Simulation summary

- pair of bare Cu(111) and, as its reference, amorphous SiO₂ with 4.1 OH/nm², initial uptake of (cyclopentadienyl)tris(dimethylamido)hafnium after the inhibitor trichloro(propyl)silane (100 Pa; a layer with a one-molecule gap in each cell wherever it stays), at 10 Pa precursor: transition-state theory on rev-vdW-DF2//r²SCAN+rVV10 (no better than guessing on published processes) (remark: this method missed its lab check on sticking probabilities; first steps on ideal surfaces, not a film's selectivity; one patch of a glass that a learned potential made; the slab has a lower form; this approach missed its lab check on selectivity; uptake on Cu(111) may be too high) log10 of the ratio of the uptake rate on Cu(111) to that on SiO₂ at 150 °C -1.6, log10 of the ratio of the uptake rate on Cu(111) to that on SiO₂ at 250 °C -2.5, log10 of the ratio of the uptake rate on Cu(111) to that on SiO₂ at 350 °C -3.1